Ti in fcc Al at the Σ = 11 symmetric tilt boundary, GB plane (113), rotation axis [1-10], substitutional at the most compressed Al site, one solute per 0.93 nm²
functional: r²SCAN
remark: this method missed its lab check; may depend on the cell's size
segregation energy from a substitutional site in bulk Al (negative if bound): -0.08 eV